Simulation summary

compound	symmetry	functional	result
Cs4NpO5	I4	r²SCAN+rVV10	m*_DOS (electrons) 24 mₑ; effective density of states at the conduction band edge at 300 K 2.9e+21 per cm³; energy of the next same-spin conduction band above the lowest conduction band 0.42 eV; valence-band density-of-states effective mass 27 mₑ; valence band effective density of states Nv at 300 K 3.5e+21 per cm³; ΔE to next VB (same spin) 0.58 eV
EuNbO3	Imma	r2SCAN	local magnetic moment on Eu 6.71 Bohr magnetons; local magnetic moment on Nb -0.05 Bohr magnetons
La2Ir4GaGe3	P-4m2	r2SCAN	volume-normalized absorption cross section of a small nanosphere in water (400–700 nm) 16 μm²/μm³; volume-normalized absorption cross section of a small nanosphere in water (700–1350 nm) 5.5 μm²/μm³
K3VO2S2	P2_1/c	HSE06	computed VBM–CBM gap 3.42 eV
CaPdZn11	C2/m	r2SCAN	volume-normalized absorption cross section of a small nanosphere in water (400–700 nm) 14 μm²/μm³; volume-normalized absorption cross section of a small nanosphere in water (700–1350 nm) 2.7 μm²/μm³
Rb4CdCl6	R-3c	r²SCAN+rVV10	Rb 4p PDOS per atom integrated over occupied states 6.0; normalized first moment of the occupied Rb 4p projected density of states about the VBM -8.43 eV; Cd 4d PDOS per atom integrated over occupied states 10; normalized first moment of the occupied Cd 4d projected density of states about the VBM -6.21 eV; Cl 3p PDOS per atom integrated over occupied states 5.8; normalized first moment of the occupied Cl 3p projected density of states about the VBM -0.83 eV
Rb3AuPb4	Pmmn	r²SCAN+SOC	spin splitting of the valence band 0.00 meV; k-linear spin-splitting coefficient of the valence band 0.00 eV Å; conduction-band spin splitting Δc 0.00 meV; linear spin-splitting coefficient of the conduction band 0.00 eV Å
ScZrCoCu	F-43m	r2SCAN	unscreened Drude plasma frequency ħω_p 4.48 eV; lowest plasmon energy 13.94 eV; LSPR quality factor −ε′/ε″ (λ = 633 nm) 0.23; solar absorptivity of the opaque material 44 %; daylight transmission at 10 nm thickness 36 %; mean imaginary dielectric constant ε₂ due to interband transitions at wavelengths of 800 to 2500 nm 26
Sc6Te3SeS2	C2/m	r2SCAN	intraband plasma frequency 2.31 eV; rms Fermi velocity ⟨v_F²⟩^(1/2) 3.30 ×10⁵ m/s; resistivity–mean free path product (ρλ) 33.7 ×10⁻¹⁶ Ω m²; minimum plasma frequency 1.05 eV; maximum Drude plasma frequency 2.78 eV; ρ × λ (best axis) 24.1 ×10⁻¹⁶ Ω m²
Rh4IrPt4	I4/mmm	r2SCAN	unscreened Drude plasma frequency ħω_p 7.39 eV; LSPR quality factor −ε′/ε″ (λ = 633 nm) 1.1; solar absorptivity of the opaque material 18 %; daylight transmission at 10 nm thickness 12 %; width of the hyperbolic frequency range 0.00 eV; mean imaginary dielectric constant ε₂ due to interband transitions at wavelengths of 800 to 2500 nm 62
AgPbBiCl6	P-31c	r²SCAN+rVV10	E_form -1.15 eV per atom
MnPd3Au	C2/c	r2SCAN	avg. Bader charge (Mn) 1.01 e; avg. Bader charge (Pd) -0.21 e; avg. Bader charge (Au) -0.38 e